First-principles data

With PBE+D3(BJ), we obtain for a freestanding sheet of Ga2TeSe [No. 186] (layer count 3) (remark: doubtful) an ionization potential (IP) of 4.48 eV.

With vdW-DF-cx, we obtain for the neutral La vacancy in LaIrSi3 [No. 107] (simulation box of 25 atoms) an average DOS within approximately ±0.4 eV of the Fermi level of 0.325 states/eV per atom.

Calculations on a freestanding sheet of SnPtS2TeSe with rev-vdW-DF2 yield an ionization potential (IP) of 5.09 eV.

With MACE-MPA-0+D3(BJ) (machine-learned potential), we obtain for Mg2HgZn3O6 [C2] a formation energy per atom of -1.78 eV/atom.

Calculations on O3-type NaCrS2 (11-20) (t_film = 3.5 Å) with SevenNet-l3i5 (machine-learned potential) yield a surface energy σ of 0.44 J/m².

With rVV10, we obtain for a neutral Sb-on-Te antisite (next to 3 Ga) in Ge2SbGaTe5 [P3m1] (36-atom cell, from the pure elements) an E_form of 0.55 eV.

Calculations on HfZr2N3 [No. 139] with MACE-MPA-0 (machine-learned potential) yield an average volume per atom of 12.1 Å^3/atom.

With DFT (r2SCAN), we obtain for YMn6SnSi3Ge2 [No. 187] (remark: doubtful: it includes the strain energy of another functional's geometry) an E_mix (ref. YMn6Sn4Ge2 and YMn6Si4Ge2, both P6/mmm) of 54.74 meV per atom.

With DFT (LDA), we obtain for the neutral Au vacancy (6-fold site) in BaAu5 [No. 191] (36-atom cell, Au-rich growth conditions) an E_form of 0.64 eV.

Calculations on the (100) surface of C54 TiGe2 [Fddd] (6.2 Å film) with DFT (r2SCAN) yield an average DOS within approximately ±0.2 eV of the Fermi level of 0.738 states/eV per atom.

Calculations on InGe2NbO8 [I-4m2] with SevenNet-l3i5+D3(BJ) (machine-learned potential) yield a GH of 68.97 GPa, an E_VRH of 184.7 GPa, a C11 of 319.3 GPa, a C12 of 81.49 GPa, a C13 of 136.3 GPa and a C33 of 402.1 GPa.

Calculations on a freestanding sheet of MoAsF [No. 160] (1 layer thick) with DFT (LDA) yield a calculated bandgap energy of 1.20 eV.

Calculations on Y3AgAu2Mg3 [No. 38] with r2SCAN+rVV10 (remark: doubtful: it includes the strain energy of another functional's geometry) yield a formation energy per atom of -0.35 eV/atom.

Calculations on Y3HoN4 [No. 221] with AM05+U (remark: doubtful: the run may have ended in a false, metastable or unconverged electronic or spin state) yield an average DOS within approximately ±0.4 eV of the Fermi level of 0.439 states/eV per atom, a spin polarisation near the Fermi level of -91.08 % and a maximum local spin moment of 3.712 μB.

In the lab, undoped CsBr (Pm-3m) shows a band gap of 7.5 eV (mean value). With HSE06@PBE, we obtain for neutral interstitial Br in CsCl-type CsBr [No. 221] (simulation box of 32 atoms) a calculated maximum gap around the Fermi energy of 2.923 eV, a calculated occupied-unoccupied gap of 1.367 eV, a net spin magnetic moment per cell of 1 μB and a maximum local spin moment of 0.306 μB.

Calculations on the (010) surface of MgZnO2 [Cmmm] (7.9 Å film) with DFT-PBE yield a vacuum work function of 5.07 eV.

Calculations on rosiaite-type PbSb2O6 (11-20) (t_film = 5.4 Å) with WC (remark: doubtful: it includes the strain energy of another functional's geometry) yield a surface energy σ of 0.98 J/m².

Experimentally, MoSe2 (2H, P63/mmc) has a smallest direct gap of 1.6 eV. Calculations on 3R-MoSe2 with vdW-DF-C09 yield a calculated direct gap Eg,dir of 1.547 eV.

With PBE+U, we obtain for rutile CoF2 (001) (t_film = 8.0 Å) a net spin moment of 1.00 μ_B/atom.

Calculations on the (100) surface of Ag2PdSn [Pmmn] (9.3 Å film) with DFT-PBE yield a vacuum work function of 4.58 eV.

With optB88-vdW, we obtain for HfNiSi4 (11-20) [No. 166] (t_film = 3.7 Å) an average DOS within approximately ±0.2 eV of the Fermi level of 0.488 states/eV per atom.

Calculations on Fe4Co (10-11) [No. 166] (t_film = 8.3 Å) with DFT-PBEsol (remark: doubtful) yield an average nearest-neighbor distance ⟨dNN⟩ of 2.322 Å, a vertical distance between the film's topmost and bottommost nuclei of 7.575 Å and a smallest interatomic separation of 2.283 Å.

Calculations on the neutral O interstitial in ScInN2 [No. 123] (32-atom host supercell, chemical potentials taken from the elemental phases) with DFT (LDA) (remark: doubtful: it includes the strain energy of another functional's geometry) yield an E_form of -0.08 eV.

With DFT-PBEsol, we obtain for the neutral Si vacancy (3-fold site) in Ge5Si2C5 [No. 6] (simulation box of 24 atoms) an average nearest-neighbor outward relaxation at the defect site of 0.003 Å and a maximum displacement of a host atom from its unrelaxed position of 1.989 Å.

Calculations on a neutral Pd antisite on the Se site in PdTeSe [No. 156] (simulation box of 27 atoms) with DFT (LDA) yield an average nearest-neighbor outward relaxation at the defect site of 0.029 Å and a maximum displacement of a host atom from its unrelaxed position of 0.258 Å.

Calculations on TiMoC [No. 156] with DFT-PBEsol yield an average DOS within approximately ±0.4 eV of the Fermi level of 0.601 states/eV per atom.

With DFT (r2SCAN), we obtain for HfSc3N4 [No. 221] a formation energy per atom of -2.19 eV/atom.

Calculations on the neutral Al vacancy (site 3 of 3) in GaAl3O6 [No. 146] (simulation box of 40 atoms) with DFT-PBE yield a net spin magnetic moment per cell of 3 μB and a maximum local spin moment of 0.465 μB.

With PBE+D3(BJ), we obtain for a freestanding sheet of BiSbTe3 [No. 12] (layer count 2) a cleavage energy Ecl of 0.46 J/m².

With r2SCAN+rVV10, we obtain for Ba3Al3Si2Ge [No. 155] an average DOS within approximately ±0.4 eV of the Fermi level of 0.486 states/eV per atom.

With DFT-PBEsol, we obtain for N substituting for C (next to 1 Si and 3 Ti) in TiSiC2 [P63mc] (1 in 16) an a-axis length of 3.214 Å, a c lattice constant of 10.28 Å, an average of the 4 shortest interatomic distances from the doping site of 1.924 Å and a change in average atomic volume of -0.542 %.

With r2SCAN+rVV10, we obtain for a freestanding sheet of CdCl2-type CoCl2 [No. 166] (layer count 3) an electron affinity (EA) of 5.41 eV.